When the initial uptake of HfCl4 after the inhibitor pyridine (100 Pa; a full layer wherever it stays) on bare Cu(111) vs. a-HfO2 (6.7 OH/nm²) (P_prec = 10 Pa) is calculated with transition-state theory on rev-vdW-DF2//r2SCAN+rVV10 (no better than guessing on published processes) (remark: this method missed its lab check on sticking probabilities; first steps on ideal surfaces, not a film's selectivity; one patch of a glass that a learned potential made; the limits are for a further step that takes 1 s or no time; this approach missed its lab check on selectivity; uptake on Cu(111) is rough; uptake on HfO2 may be too high), the log10 uptake-rate ratio, Cu(111) over HfO2, at 150 °C (lower bound) is -8.8, the log10 uptake-rate ratio, Cu(111) over HfO2, at 250 °C (lower bound) is -10.2, the log10 uptake-rate ratio, Cu(111) over HfO2, at 350 °C (lower bound) is -11.1, the upper limit of log10(R_Cu(111)/R_HfO2) for uptake at 150 °C is 0.0, the upper limit of log10(R_Cu(111)/R_HfO2) for uptake at 250 °C is 0.0 and the upper limit of log10(R_Cu(111)/R_HfO2) for uptake at 350 °C is -0.1.